crystal  symmetry  case  functional  remark  WF [eV]
tetragonal NbNiAl2(1 1 0) surface  P4/mmm, No. 123  6.0 Å thin film  r2SCAN+rVV10  -  4.58
hexagonal Ba2CuZn(10-10) surface  P63/mmc, No. 194  11.6 Å thin film  GGA-PBEsol  doubtful: the k-mesh, or the interpolation on it, may be too coarse  2.61
SrAu3  R-3m  (11-20) surface, 9.3 Å film  vdW-DF3-opt1  doubtful  4.44
filled Re3B-type V3PN(1 1 0) surface  -  8.8 Å thin film  HISS  -  3.78
tetragonal TaIr2(0 0 1) surface  I41/amd, No. 141  12.0 Å thin film  r²SCAN  -  5.08
tetragonal RuIr4Co3(1 1 0) surface  P4/mmm, No. 123  3.7 Å thin film  GGA-PBEsol  -  5.37
monoclinic Ta2Co3Cu3(0 1 0) surface  Cm, No. 8  3.6 Å thin film  GGA-PBEsol  -  4.38
orthorhombic CoGa2(0 0 1) surface  Cmcm, No. 63  22.4 Å thin film  HISS  -  4.16